DFT results

- SiBrI₃ adspecies on the Si termination of TaSi₂(101̄2): detailed balance with unit sticking on optB88-vdW//rev-vdW-DF2 (remark: the same calculation in rev-vdW-DF2 missed its lab check on binding energies; some starts fell apart, so it may be short-lived) log10 of the desorption rate constant in s⁻¹ (200 °C) 9.3, log10 of the desorption rate constant in s⁻¹ (300 °C) 10.6, log10 of the desorption rate constant in s⁻¹ (400 °C) 11.5
- BH2Cl adsorbed on Mo(111): detailed balance with unit sticking on RPBE//rev-vdW-DF2 (remark: the same calculation in rev-vdW-DF2 missed its lab check on binding energies; some starts fell apart, so it may be short-lived) log10 of the desorption rate constant in s⁻¹ (200 °C) -2.7, log10 of the desorption rate constant in s⁻¹ (300 °C) 0.7, log10 of the desorption rate constant in s⁻¹ (400 °C) 3.0